First-principles data

1. orthorhombic Ca₂SrTi₃O₉ in #38: rigid-ion Morse (force field) (remark: doubtful) shear modulus (Hill average) 100.9 GPa, Young's modulus (Hill average) 253.8 GPa, Poisson's ratio (Hill average) 0.258, longitudinal speed of sound in a polycrystal 8.441 km/s, transverse speed of sound in a polycrystal 4.822 km/s, elastic Debye temperature 704.3 K
2. In3Ga2AlAs6 in P3m1: PBEsol shear modulus (Hill average) 30.77 GPa, Young's modulus (Hill average) 79.01 GPa, elastic constant C11 104.0 GPa, elastic constant C12 43.11 GPa, elastic constant C13 31.79 GPa, elastic constant C33 128.1 GPa
3. beta-gallium(II) selenide in #194: PBE+D3(BJ) shear modulus (Hill average) 18.77 GPa, Young's modulus (Hill average) 46.80 GPa, elastic constant C11 92.43 GPa, elastic constant C12 23.79 GPa, elastic constant C13 9.64 GPa
4. rhombohedral Co₂Ni₂Pd in #166: PET-OMat-S (machine-learned potential) shear modulus (Hill average) 88.56 GPa, Young's modulus (Hill average) 227.6 GPa, elastic constant C11 324.0 GPa, elastic constant C12 126.1 GPa, elastic constant C13 88.21 GPa, elastic constant C33 334.9 GPa
5. tetragonal Tl₆Sb₅Bi in #115: PET-OMAD-S (machine-learned potential) shear modulus (Hill average) 15.07 GPa, Young's modulus (Hill average) 39.79 GPa, elastic constant C11 59.55 GPa, elastic constant C12 20.36 GPa, elastic constant C13 30.70 GPa, elastic constant C33 49.24 GPa
6. trigonal TiNb₃Cu₆Al₂ in #164: PET-OMat-S (machine-learned potential) shear modulus (Hill average) 32.45 GPa, Young's modulus (Hill average) 90.74 GPa, elastic constant C11 222.6 GPa, elastic constant C12 123.6 GPa, elastic constant C13 98.72 GPa, elastic constant C33 246.7 GPa
7. Co3Cu in P-6m2: SevenNet-0 (machine-learned potential) shear modulus (Hill average) 49.53 GPa, Young's modulus (Hill average) 135.5 GPa, elastic constant C11 329.1 GPa, elastic constant C12 182.5 GPa, elastic constant C13 79.29 GPa, elastic constant C33 250.9 GPa
8. TiRuTe in F-43m: MACE-MPA-0 (machine-learned potential) shear modulus (Hill average) 50.42 GPa, Young's modulus (Hill average) 137.9 GPa, elastic constant C11 237.1 GPa, elastic constant C12 141.1 GPa, elastic constant C44 52.12 GPa, Poisson's ratio (Hill average) 0.367
9. MgZnF4 in Cmmm: LDA shear modulus (Hill average) 43.00 GPa, Young's modulus (Hill average) 115.5 GPa
10. tetragonal Na₄HgTl₃ in #115: PET-OMAD-S (machine-learned potential) shear modulus (Hill average) 8.43 GPa, Young's modulus (Hill average) 22.42 GPa, elastic constant C11 41.13 GPa, elastic constant C12 4.03 GPa, elastic constant C13 20.61 GPa, elastic constant C33 24.49 GPa
11. tetragonal SrNbO₂Se in #123: MACE-MPA-0 (machine-learned potential) shear modulus (Hill average) 41.26 GPa, Young's modulus (Hill average) 108.8 GPa, elastic constant C11 251.2 GPa, elastic constant C12 103.3 GPa, elastic constant C13 32.65 GPa, elastic constant C33 133.5 GPa
12. PtCdPb in P-42m: SevenNet-l3i5 (machine-learned potential) shear modulus (Hill average) 13.77 GPa, Young's modulus (Hill average) 38.58 GPa, highest zone-centre vibration of the computed cell 120.5 cm⁻¹, energy relative to the F-43m order 18.94 meV/atom